Calculated properties

interstitial O near the interface of amorphous La2O3 on amorphous SiO2 (2.7 Å into the amorphous La2O3 from interface 1, bonded to 2 La + 1 O at charge 0, bonded to 3 La + 1 Si at charge -2) was studied in r²SCAN (remark: one site in one model; includes a wider rearrangement of the stack; the defect moves or rebonds away from this site; not converged with the cell's size; the same calculation in HSE06 missed its lab check), where its thermodynamic transition level ε(0/-2) relative to the valence band maximum of amorphous La₂O₃ equals 0.77 eV.
V_O near the a-La₂O₃/a-HfO₂ interface (3.2 Å into the amorphous HfO2 from interface 1, at a site bonded to 4 Hf) was studied in r²SCAN (remark: one site in one model; the glass itself may hold the carrier; the defect moves or rebonds away from this site; not converged with the cell's size; a lower structure may be missing; the same calculation in HSE06 missed its lab check), where its thermodynamic transition level ε(+2/0) relative to the valence band maximum of amorphous La₂O₃ equals 3.24 eV.